Calculations on an O atom (bonded to 2 In, 1 Ga and 1 Zn; 3.23 Å from the defect) at an O vacancy holding two H (charge +2; as one H on metal and a hydroxyl; the missing O was bonded to 1 In and 2 Ga; nearest metals Ga at 1.9 Å, Ga at 2.1 Å, In at 2.3 Å, Zn at 2.9 Å and Zn at 3.1 Å) in non-crystalline InGaZnO4 with HSE06 on r²SCAN geometries (remark: such values missed their lab check; a learned potential made the glass; includes a lasting rearrangement of the glass) yield a quadrupole coupling C_Q of ¹⁷O of 5.28 MHz.